PBE predicts that LaScCO (R3m) (remark: doubtful) has a density of states within about 0.2 eV of the Fermi level of 0.106 states/eV per atom.
RPBE gives CO2Ti2 (I4/mmm) (pressurized to 6 GPa) (remark: doubtful) a density of states within about 0.2 eV of the Fermi level of 0.099 states/eV per atom.
PBE gives MoP5V4 (R-3m) (pressurized to 8 GPa) a density of states within about 0.2 eV of the Fermi level of 0.956 states/eV per atom.
PW91 predicts that Co4MoNb (F-43m) has a density of states within about 0.2 eV of the Fermi level of 1.797 states/eV per atom.
PBEsol gives NbMoN2 (P-3m1) a density of states within about 0.2 eV of the Fermi level of 0.401 states/eV per atom.
PBEsol predicts that AuLaSn (P6_3mc) (remark: doubtful) has a density of states within about 0.2 eV of the Fermi level of 0.168 states/eV per atom.
PBEsol gives a freestanding sheet of Mo3Se12W a density of states within about 0.2 eV of the Fermi level of 0.410 states/eV per atom.
rev-vdW-DF2 gives Pt2SnZn (F-43m) (pressurized to 16 GPa) a density of states within about 0.2 eV of the Fermi level of 0.477 states/eV per atom and a mean Fermi velocity of 7.141 10⁵ m/s.
PBE gives hcp ruthenium (P6_3/mmc) a density of states within about 0.2 eV of the Fermi level of 0.845 states/eV per atom.
r2SCAN gives NiPdSi2 (Pmn2_1) a density of states within about 0.2 eV of the Fermi level of 0.275 states/eV per atom.
BLYP predicts that NiSn (Pnma) has a density of states within about 0.2 eV of the Fermi level of 0.279 states/eV per atom.
LDA gives tetragonal Mn2Sb (P4/nmm) (remark: not the ground state) a density of states within about 0.2 eV of the Fermi level of 1.161 states/eV per atom, a spin polarisation near the Fermi level of -25.93 % and a largest spin moment on one atom of 3.388 μB. Experiment gives Mn2Sb (P4/nmm) an ordered moment of 2.1 μB (for Mn, site I, neutron diffraction).